Computed values

Q: What does r²SCAN give for LaMgGeSi (space group I4_1/amd, no. 141)?
A: The magnitude of the Mg quadrupole coupling constant is 1.06 MHz, the highest NQR transition frequency for Mg is 0.289 MHz, the principal EFG component V_zz at the Ge site is 8.17 ×10²¹ V/m², the asymmetry parameter of the electric field gradient at Ge is 0.14, the magnitude of the Ge quadrupole coupling constant is 38.7 MHz and the highest NQR transition frequency for Ge is 6.44 MHz.

Task: estimate the r²SCAN result for Hf3ZnO (space group Cmcm, no. 63).
Answer: magnitude of the O quadrupole coupling constant 0.755 MHz and highest NQR transition frequency for O 0.210 MHz

Q: What does r²SCAN give for Ti2MnCo5B2 (space group P4/mbm, no. 127)?
A: The magnitude of the Mn quadrupole coupling constant is 15.7 MHz, the highest NQR transition frequency for Mn is 4.70 MHz, the principal EFG component V_zz at the B site is -0.30 ×10²¹ V/m², the asymmetry parameter of the electric field gradient at B is 0.46, the magnitude of the B quadrupole coupling constant is 0.299 MHz and the highest NQR transition frequency for B is 0.155 MHz.

Q: What does r²SCAN give for NaMg3(HPO4)2(PO4) (space group C2/c)?
A: The magnitude of the H quadrupole coupling constant is 0.103 MHz and the highest NQR transition frequency for H is 0.085 MHz.

Q: What does r²SCAN give for LaPt6Ge3Si (space group P-6m2, no. 187)?
A: The magnitude of the Ge quadrupole coupling constant is 28.8 MHz, the highest NQR transition frequency for Ge is 4.56 MHz and the principal EFG component V_zz at the Si site is 0.02 ×10²¹ V/m².

Task: estimate the r²SCAN result for HfCoIr (space group Imma, no. 74).
Answer: magnitude of the Co quadrupole coupling constant 61.8 MHz and highest NQR transition frequency for Co 13.2 MHz

Task: estimate the r²SCAN result for KGaH4 (space group Pnma).
Answer: magnitude of the Ga quadrupole coupling constant 7.15 MHz and highest NQR transition frequency for Ga 3.67 MHz

Q: What does r²SCAN give for Ba3Sr2Pd2 (space group C2/m, no. 12)?
A: The magnitude of the Pd quadrupole coupling constant is 48.5 MHz and the highest NQR transition frequency for Pd is 13.4 MHz.

Q: What does r²SCAN give for Zr5Ga2Sb (space group I4/mcm, no. 140)?
A: The magnitude of the Sb quadrupole coupling constant is 38.3 MHz and the highest NQR transition frequency for Sb is 11.5 MHz.

Q: What does r²SCAN+rVV10 give for RbLiSnTe2 (space group C2/m, no. 12)?
A: The magnitude of the Li quadrupole coupling constant is 0.033 MHz, the highest NQR transition frequency for Li is 0.016 MHz, the principal EFG component V_zz at the Sn site is -8.22 ×10²¹ V/m² and the asymmetry parameter of the electric field gradient at Sn is 0.54.

Task: estimate the r²SCAN+rVV10 result for KCaAt3 (space group Cmcm, no. 63).
Answer: magnitude of the Ca quadrupole coupling constant 0.281 MHz and highest NQR transition frequency for Ca 0.059 MHz

Q: What does r²SCAN+rVV10 give for CrVS4 (space group P-6m2, no. 187)?
A: The magnitude of the V quadrupole coupling constant is 7.38 MHz and the highest NQR transition frequency for V is 1.58 MHz.

Q: What does r²SCAN+rVV10 give for hexagonal lithium aluminum layered double hydroxide chloride?
A: The magnitude of the Al quadrupole coupling constant is 0.489 MHz, the highest NQR transition frequency for Al is 0.147 MHz, the principal EFG component V_zz at the O site is 11.9 ×10²¹ V/m², the asymmetry parameter of the electric field gradient at O is 0.48, the magnitude of the O quadrupole coupling constant is 7.38 MHz and the highest NQR transition frequency for O is 2.13 MHz.

Task: estimate the r²SCAN result for MgSb2O4 (space group P4_2/mbc, no. 135).
Answer: magnitude of the Sb quadrupole coupling constant 508 MHz and highest NQR transition frequency for Sb 152 MHz

Q: What does r²SCAN+rVV10 give for C22H19CuN3O5S (space group P1, no. 1)?
A: The magnitude of the S quadrupole coupling constant is 1.49 MHz and the highest NQR transition frequency for S is 0.782 MHz.

Task: estimate the r²SCAN+rVV10 result for Na3I2Br (space group Immm).
Answer: magnitude of the Br quadrupole coupling constant 16.6 MHz and highest NQR transition frequency for Br 8.56 MHz

Q: What does r²SCAN+U+rVV10 give for CsHoMnCl6 (space group P312)?
A: The magnitude of the Mn quadrupole coupling constant is 2.70 MHz, the highest NQR transition frequency for Mn is 0.809 MHz, the principal EFG component V_zz at the Cl site is -4.43 ×10²¹ V/m², the asymmetry parameter of the electric field gradient at Cl is 0.60, the magnitude of the Cl quadrupole coupling constant is 8.74 MHz and the highest NQR transition frequency for Cl is 4.63 MHz.

Q: What does r²SCAN give for KBe2ScF8 (space group C2/m, no. 12)?
A: The magnitude of the Be quadrupole coupling constant is 0.581 MHz, the highest NQR transition frequency for Be is 0.291 MHz, the principal EFG component V_zz at the Sc site is -1.53 ×10²¹ V/m², the asymmetry parameter of the electric field gradient at Sc is 0.46, the magnitude of the Sc quadrupole coupling constant is 8.13 MHz and the highest NQR transition frequency for Sc is 1.70 MHz.

Task: estimate the r²SCAN result for RbPdRu2O8 (space group C2/m).
Answer: magnitude of the Ru quadrupole coupling constant 60.9 MHz and highest NQR transition frequency for Ru 17.4 MHz

Task: estimate the r²SCAN+rVV10 result for NiSbSe4 (space group P2/m, no. 10).
Answer: magnitude of the Sb quadrupole coupling constant 46.8 MHz and highest NQR transition frequency for Sb 12.7 MHz

Q: What does r²SCAN give for MgNiIn (space group Pnma, no. 62)?
A: The magnitude of the Ni quadrupole coupling constant is 7.98 MHz, the highest NQR transition frequency for Ni is 4.19 MHz, the principal EFG component V_zz at the In site is 19.4 ×10²¹ V/m², the asymmetry parameter of the electric field gradient at In is 0.76, the magnitude of the In quadrupole coupling constant is 362 MHz and the highest NQR transition frequency for In is 57.3 MHz.

Q: What does r²SCAN+rVV10 give for C16H12BrNO (space group P-1, no. 2)?
A: The magnitude of the N quadrupole coupling constant is 2.35 MHz, the highest NQR transition frequency for N is 2.14 MHz, the principal EFG component V_zz at the Br site is 73.2 ×10²¹ V/m², the asymmetry parameter of the electric field gradient at Br is 0.09, the magnitude of the Br quadrupole coupling constant is 547 MHz and the highest NQR transition frequency for Br is 274 MHz.

Task: estimate the r²SCAN+rVV10 result for C12H12N2OS (space group P21).
Answer: magnitude of the S quadrupole coupling constant 35.3 MHz and highest NQR transition frequency for S 18.6 MHz

Task: estimate the r²SCAN result for Cd2OS (space group Pnma, no. 62).
Answer: magnitude of the S quadrupole coupling constant 5.72 MHz and highest NQR transition frequency for S 2.86 MHz

Task: estimate the r²SCAN result for Pd8Cu2In (space group C2/m).
Answer: magnitude of the In quadrupole coupling constant 38.9 MHz and highest NQR transition frequency for In 6.38 MHz

Task: estimate the r²SCAN result for CaScNi2P2 (space group P-3m1, no. 164).
Answer: magnitude of the Sc quadrupole coupling constant 4.18 MHz, highest NQR transition frequency for Sc 0.895 MHz, principal EFG component V_zz at the Ni site 3.08 ×10²¹ V/m², asymmetry parameter of the electric field gradient at Ni 0.00, magnitude of the Ni quadrupole coupling constant 12.1 MHz and highest NQR transition frequency for Ni 6.03 MHz

Task: estimate the r²SCAN result for MgPd4PtSb (space group P4/mmm, no. 123).
Answer: magnitude of the Pd quadrupole coupling constant 67.6 MHz, highest NQR transition frequency for Pd 19.6 MHz, principal EFG component V_zz at the Sb site -3.26 ×10²¹ V/m², asymmetry parameter of the electric field gradient at Sb 0.00, magnitude of the Sb quadrupole coupling constant 42.9 MHz and highest NQR transition frequency for Sb 12.9 MHz

Q: What does r²SCAN+rVV10 give for C18H8N4O2 (space group C2/m)?
A: The magnitude of the N quadrupole coupling constant is 5.14 MHz and the highest NQR transition frequency for N is 4.45 MHz.

Q: What does r²SCAN give for rubidium chlorate (space group R3m, no. 160)?
A: The magnitude of the Cl quadrupole coupling constant is 57.0 MHz, the highest NQR transition frequency for Cl is 28.5 MHz, the principal EFG component V_zz at the O site is 18.7 ×10²¹ V/m², the asymmetry parameter of the electric field gradient at O is 0.08, the magnitude of the O quadrupole coupling constant is 11.6 MHz and the highest NQR transition frequency for O is 3.47 MHz.

Task: estimate the r²SCAN result for Ba2PdCrO6 (space group P-3m1, no. 164).
Answer: magnitude of the Cr quadrupole coupling constant 32.6 MHz, highest NQR transition frequency for Cr 16.3 MHz, principal EFG component V_zz at the O site 12.0 ×10²¹ V/m², asymmetry parameter of the electric field gradient at O 0.68, magnitude of the O quadrupole coupling constant 7.41 MHz and highest NQR transition frequency for O 2.07 MHz

Q: What does r²SCAN give for rubidium metaarsenite (space group Pbcm, no. 57)?
A: The magnitude of the As quadrupole coupling constant is 240 MHz and the highest NQR transition frequency for As is 122 MHz.

Task: estimate the r²SCAN result for Ti2Cr2C3 (space group C2/m, no. 12).
Answer: magnitude of the Cr quadrupole coupling constant 17.6 MHz and highest NQR transition frequency for Cr 8.89 MHz